Simulation summary

compound & symmetry & system & experiment & theory & remark & γ$_{surf}$ [J/m²] \\
\hline
GeSi$_{3}$C$_{3}$Sn & R3m, no. 160 & (11$\bar{2}$0) surface, d$_{slab}$ = 6.7 Å & - & GGA-PBEsol & - & 1.2 \\
TiWAl6 & C2/m & (010) surface, 9.5 Å film & - & MACE-MPA-0 (machine-learned potential) & - & 1.8 \\
Co & Fm-3m & (001) surface, 5.3 Å film & Co (Fm-3m): mean surface energy 2.282 J/m² (high temperature, near melting point) & PW91 & doubtful: it includes the strain energy of another functional's geometry & 2.5 \\
Mg$_{4}$CdO$_{5}$ & Immm, no. 71 & (010) surface, d$_{slab}$ = 8.7 Å & - & PET-OMat-S (machine-learned potential) & - & 0.7 \\
MnP-type nickel germanide & - & (010) surface, d$_{slab}$ = 3.4 Å & - & GGA-PBEsol & - & 1.5 \\
PtNiCu2 & Cm & (010) surface, 5.3 Å film & - & GGA-PBEsol & - & 2.2 \\
LaTaN$_{2}$O & Fmmm, no. 69 & (110) surface, d$_{slab}$ = 8.4 Å & - & WC & doubtful: it includes the strain energy of another functional's geometry & 1.5 \\
fluorite CdF2 & Fm-3m & (111) surface, 19.0 Å film & - & GGA-PBE & - & 0.3 \\
CoCuSi$_{4}$ & R$\bar{3}$m, no. 166 & (11$\bar{2}$0) surface, d$_{slab}$ = 3.8 Å & - & GGA-PBEsol & - & 1.4 \\
cubic gallium arsenide & - & (110) surface, d$_{slab}$ = 4.1 Å & surface energy 0.86 J/m² (zinc-blende, (110) face) & SevenNet-l3i5 (machine-learned potential) & - & 0.5 \\
PtCuAl$_{4}$ & I422, no. 97 & (100) surface, d$_{slab}$ = 6.1 Å & - & GGA-PBE & doubtful: it includes the strain energy of another functional's geometry & 1.5 \\
zinc blende gallium antimonide & - & (110) surface, d$_{slab}$ = 10.7 Å & - & DFT-LDA & - & 0.7 \\